First-principles data

[DFT-PBE] Au (Im-3m), (110) surface, 9.3 Å film: mean distance to the nearest neighbour = 2.851 Å, distance between the film's outermost nuclei = 6.997 Å, shortest distance between two atoms = 2.840 Å
[DFT-PBEsol] TiMnGa2 (Pmmm), (110) surface, 6.6 Å film: mean distance to the nearest neighbour = 2.617 Å, distance between the film's outermost nuclei = 4.717 Å, shortest distance between two atoms = 2.557 Å
[DFT-PBEsol] CoNi (R3̄m), (112̄0)-oriented surface, 3.7 Å film: mean distance to the nearest neighbour = 2.320 Å, distance between the film's outermost nuclei = 2.298 Å, shortest distance between two atoms = 2.255 Å
[DFT (r2SCAN)] NiCo₂Si₆ (P3̄m1), (112̄0)-oriented surface, 5.6 Å film: mean distance to the nearest neighbour = 2.279 Å, distance between the film's outermost nuclei = 3.818 Å, shortest distance between two atoms = 2.260 Å
[DFT-PBEsol] InAl₄Sb₅ (R3m), (112̄0)-oriented surface, 4.4 Å film: mean distance to the nearest neighbour = 2.643 Å, distance between the film's outermost nuclei = 3.102 Å, shortest distance between two atoms = 2.622 Å
[DFT-PBEsol] 2H-indium monoarsenide, (101̄0)-oriented surface, 7.4 Å film: mean distance to the nearest neighbour = 2.597 Å, distance between the film's outermost nuclei = 5.606 Å, shortest distance between two atoms = 2.560 Å
[DFT-PBE] PbFCl-type yttrium oxide chloride, (100)-oriented surface, 9.8 Å film: mean distance to the nearest neighbour = 2.439 Å, distance between the film's outermost nuclei = 7.991 Å, shortest distance between two atoms = 2.150 Å
[DFT-PBEsol] InSn (C2/m), (010)-oriented surface, 11.5 Å film: mean distance to the nearest neighbour = 3.165 Å, distance between the film's outermost nuclei = 9.601 Å, shortest distance between two atoms = 3.040 Å
[DFT-PBE] NbPS (Immm), (001)-oriented surface, 18.0 Å film: mean distance to the nearest neighbour = 2.466 Å, distance between the film's outermost nuclei = 16.76 Å, shortest distance between two atoms = 2.251 Å
[DFT-PBE] Nb₃Te₄ (P6₃/m), (0001)-oriented surface, 7.3 Å film: mean distance to the nearest neighbour = 2.727 Å, distance between the film's outermost nuclei = 6.131 Å, shortest distance between two atoms = 2.646 Å
[DFT-PBEsol] MgHgZnS3 (P3m1), (11-20) surface, 4.0 Å film: mean distance to the nearest neighbour = 2.286 Å, distance between the film's outermost nuclei = 2.484 Å, shortest distance between two atoms = 2.179 Å
[r²SCAN+D3(BJ)] P-aurous bromide, 2D sheet, 1 layer: mean distance to the nearest neighbour = 2.483 Å, height between the outermost atoms = 4.035 Å, lattice constant a = 5.793 Å, lattice constant b = 5.954 Å
[DFT-PBE] cubic zirconium(III) nitride, (001)-oriented surface, 11.5 Å film: mean distance to the nearest neighbour = 2.248 Å, distance between the film's outermost nuclei = 9.297 Å, shortest distance between two atoms = 2.180 Å
[DFT-PBEsol] In2AlP3 (Cc), (010) surface, 18.2 Å film: mean distance to the nearest neighbour = 2.414 Å, distance between the film's outermost nuclei = 16.82 Å, shortest distance between two atoms = 2.327 Å
[DFT (r2SCAN)] Ga₂Al₃Sb₅ (Cm), (112̄0)-oriented surface, 4.3 Å film: mean distance to the nearest neighbour = 2.613 Å, distance between the film's outermost nuclei = 2.760 Å, shortest distance between two atoms = 2.604 Å
[DFT-PBE] In3P2As (I-4m2), (100) surface, 6.4 Å film: mean distance to the nearest neighbour = 2.583 Å, distance between the film's outermost nuclei = 4.880 Å, shortest distance between two atoms = 2.549 Å
[DFT-PBE] orthorhombic platinum monogermanide, (010)-oriented surface, 7.5 Å film: mean distance to the nearest neighbour = 2.492 Å, distance between the film's outermost nuclei = 5.811 Å, shortest distance between two atoms = 2.463 Å
[DFT-PBEsol] InGaSb₂ (Cm), (010)-oriented surface, 11.3 Å film: mean distance to the nearest neighbour = 2.881 Å, distance between the film's outermost nuclei = 9.557 Å, shortest distance between two atoms = 2.730 Å
[DFT-PBE] rock-salt TiN (Fm-3m), (110) surface, 7.5 Å film: mean distance to the nearest neighbour = 2.026 Å, distance between the film's outermost nuclei = 5.932 Å, shortest distance between two atoms = 1.982 Å
[DFT (r2SCAN)] Sc4InN5 (Immm), (010) surface, 4.5 Å film: mean distance to the nearest neighbour = 2.169 Å, distance between the film's outermost nuclei = 2.440 Å, shortest distance between two atoms = 2.117 Å
[DFT-PBE] TaAs, (100) film, about 9 Å thick, with Ge for the outermost As: mean distance to the nearest neighbour = 2.593 Å, height between the outermost atoms = 7.312 Å, distance from a replaced site to the nearest atom of the rest of the film = 2.618 Å
[DFT-PBEsol] CsRb₃ (Fm3̄m), (110)-oriented surface, 8.0 Å film: mean distance to the nearest neighbour = 4.764 Å, distance between the film's outermost nuclei = 4.887 Å, shortest distance between two atoms = 4.703 Å
[DFT-PBEsol] TiTaCN (R3m), (112̄0)-oriented surface, 4.6 Å film: mean distance to the nearest neighbour = 2.087 Å, distance between the film's outermost nuclei = 3.186 Å, shortest distance between two atoms = 2.023 Å
[DFT (r2SCAN)] PbCl2-type barium dibromide, (001)-oriented surface, 19.7 Å film: mean distance to the nearest neighbour = 3.252 Å, distance between the film's outermost nuclei = 18.47 Å, shortest distance between two atoms = 3.197 Å